First-principles data

1. monoclinic Sr2Al (space group C2/m, monoclinic): optB86b-vdW density ρ 2.75 g/cm^3, signed distance to the hull of all other phases (positive above) 38 meV/atom, electronic DOS g(EF) 1.08 per eV per atom
2. orthorhombic Hf3PN (space group Cmcm, orthorhombic): r²SCAN density ρ 12.56 g/cm^3, signed distance to the hull of all other phases (positive above) -33 meV/atom, cohesive energy Ec 6.92 eV/atom, electronic DOS g(EF) 0.26 per eV per atom
3. monoclinic W3Al2Si4 (space group C2, monoclinic): r²SCAN density ρ 9.54 g/cm^3, signed distance to the hull of all other phases (positive above) -1 meV/atom, cohesive energy Ec 5.80 eV/atom, electronic DOS g(EF) 0.37 per eV per atom
4. orthorhombic ordered Hg0.25Zn0.75O (space group Pmn21, orthorhombic): r²SCAN density ρ 7.33 g/cm^3, signed distance to the hull of all other phases (positive above) 54 meV/atom, cohesive energy Ec 3.30 eV/atom
5. cubic Ca2AuIn (space group Fm-3m, cubic): r²SCAN density ρ 6.32 g/cm^3, signed distance to the hull of all other phases (positive above) 84 meV/atom, cohesive energy Ec 3.13 eV/atom, electronic DOS g(EF) 0.53 per eV per atom
6. tetragonal Sc3ZrO (space group P4/mmm, tetragonal): r2SCAN+rVV10 density ρ 4.30 g/cm^3, signed distance to the hull of all other phases (positive above) 112 meV/atom, cohesive energy Ec 5.50 eV/atom, electronic DOS g(EF) 1.04 per eV per atom
7. cubic Li2AgSn (space group F-43m, cubic): r²SCAN density ρ 5.70 g/cm^3, signed distance to the hull of all other phases (positive above) -28 meV/atom, cohesive energy Ec 2.69 eV/atom, electronic DOS g(EF) 0.26 per eV per atom
8. PbIn2Te4 (space group Cccm): r2SCAN+rVV10 density ρ 6.52 g/cm^3, signed distance to the hull of all other phases (positive above) 27 meV/atom, cohesive energy Ec 3.05 eV/atom
9. Ag6Au3In (space group P21/m): r²SCAN density ρ 12.61 g/cm^3, signed distance to the hull of all other phases (positive above) 43 meV/atom, cohesive energy Ec 3.05 eV/atom, electronic DOS g(EF) 0.26 per eV per atom
10. tetragonal CuCd2AlSe4 (space group I-4, tetragonal): r²SCAN density ρ 5.25 g/cm^3, signed distance to the hull of all other phases (positive above) 4 meV/atom, cohesive energy Ec 3.22 eV/atom
11. LiCoPO4 (space group Cc): r2SCAN+U density ρ 3.18 g/cm^3, signed distance to the hull of all other phases (positive above) 6 meV/atom
12. Pd2Se3 (space group Pbcn): r2SCAN+rVV10 density ρ 7.66 g/cm^3, signed distance to the hull of all other phases (positive above) 46 meV/atom, cohesive energy Ec 3.70 eV/atom, electronic DOS g(EF) 0.48 per eV per atom
13. monoclinic Ni4O(PO4)2 (space group P21/c, monoclinic): r2SCAN+U density ρ 4.67 g/cm^3, signed distance to the hull of all other phases (positive above) 38 meV/atom
14. MgHgZn2Se4 (space group I-42m): r²SCAN density ρ 5.54 g/cm^3, signed distance to the hull of all other phases (positive above) 20 meV/atom, cohesive energy Ec 2.74 eV/atom
15. Sc5TaC4 (space group C2/m): r²SCAN density ρ 5.07 g/cm^3, signed distance to the hull of all other phases (positive above) -1 meV/atom, cohesive energy Ec 6.53 eV/atom, electronic DOS g(EF) 0.31 per eV per atom
16. cubic Ba3WO6 (tribarium tungstate) (space group Fm-3m, cubic): r²SCAN density ρ 6.62 g/cm^3, signed distance to the hull of all other phases (positive above) 106 meV/atom, cohesive energy Ec 5.95 eV/atom
17. trigonal BaGe4O9 (barium tetragermanate) (space group P321, trigonal): r²SCAN density ρ 5.10 g/cm^3, signed distance to the hull of all other phases (positive above) -35 meV/atom, cohesive energy Ec 5.18 eV/atom [measured: BaGe4O9 (hexagonal): density 5.09 g/cm³]
18. La2InGe2 (space group P4/mbm): r2SCAN+rVV10 density ρ 6.83 g/cm^3, signed distance to the hull of all other phases (positive above) -40 meV/atom, cohesive energy Ec 4.73 eV/atom, electronic DOS g(EF) 0.46 per eV per atom
19. tetragonal NdBiO2Cl2 (space group P4mm, tetragonal): HSE density ρ 6.78 g/cm^3, signed distance to the hull of all other phases (positive above) 3 meV/atom
20. tetragonal ordered BeTe0.75Se0.25 (space group P-4m2, tetragonal): r²SCAN density ρ 4.87 g/cm^3, signed distance to the hull of all other phases (positive above) 28 meV/atom, cohesive energy Ec 3.62 eV/atom
21. tetragonal Li4HgBi3 (space group P4/mmm, tetragonal): r2SCAN+rVV10 density ρ 8.11 g/cm^3, signed distance to the hull of all other phases (positive above) 27 meV/atom, cohesive energy Ec 2.25 eV/atom, electronic DOS g(EF) 0.31 per eV per atom
22. SiS (space group Pnma): vdW-DF-cx density ρ 2.71 g/cm^3, signed distance to the hull of all other phases (positive above) 184 meV/atom, electronic DOS g(EF) 0.04 per eV per atom [measured: SiS (phase not stated): density 1.853 g/cm³ (288 K)]
23. monoclinic Ca2Pd3O8 (space group C2/m, monoclinic): r2SCAN+rVV10 density ρ 5.35 g/cm^3, signed distance to the hull of all other phases (positive above) 11 meV/atom, cohesive energy Ec 4.59 eV/atom
24. orthorhombic Gd2MgO4 (space group Pnma, orthorhombic): r²SCAN density ρ 7.16 g/cm^3, signed distance to the hull of all other phases (positive above) 223 meV/atom, cohesive energy Ec 6.30 eV/atom
25. hexagonal BaCu (space group P63/mmc, hexagonal): r2SCAN+rVV10 density ρ 4.79 g/cm^3, signed distance to the hull of all other phases (positive above) -14 meV/atom, cohesive energy Ec 3.20 eV/atom, electronic DOS g(EF) 0.51 per eV per atom
26. orthorhombic RbSm2CuS4 (space group Cmcm, orthorhombic): HSE density ρ 4.86 g/cm^3, signed distance to the hull of all other phases (positive above) -27 meV/atom
27. cubic Ca3V2Si3O12 (space group Ia-3d, cubic): r2SCAN+U density ρ 3.76 g/cm^3, signed distance to the hull of all other phases (positive above) -34 meV/atom [measured: density 3.765 g/cm³ (garnet, 298 K, X-ray diffraction)]
28. orthorhombic ScIn2 (space group Cmmm, orthorhombic): r²SCAN density ρ 6.73 g/cm^3, signed distance to the hull of all other phases (positive above) -18 meV/atom, cohesive energy Ec 3.41 eV/atom, electronic DOS g(EF) 0.45 per eV per atom
29. monoclinic Cu2MgIn2S5 (space group Cm, monoclinic): r²SCAN density ρ 4.18 g/cm^3, signed distance to the hull of all other phases (positive above) 23 meV/atom, cohesive energy Ec 3.73 eV/atom
30. orthorhombic Ca3Pd4Ge4 (space group Immm, orthorhombic): r²SCAN density ρ 6.65 g/cm^3, signed distance to the hull of all other phases (positive above) 59 meV/atom, cohesive energy Ec 4.21 eV/atom, electronic DOS g(EF) 0.45 per eV per atom
31. cubic indium phosphide (space group F-43m, cubic): r2SCAN+rVV10 density ρ 4.75 g/cm^3, signed distance to the hull of all other phases (positive above) -251 meV/atom, cohesive energy Ec 3.45 eV/atom [measured: density 4.81 g/cm³, cohesive energy 3.36 eV per atom (atomisation enthalpy)]
32. triclinic Zr7O11N2 (space group P1, triclinic): r²SCAN density ρ 5.96 g/cm^3, signed distance to the hull of all other phases (positive above) 36 meV/atom, cohesive energy Ec 7.40 eV/atom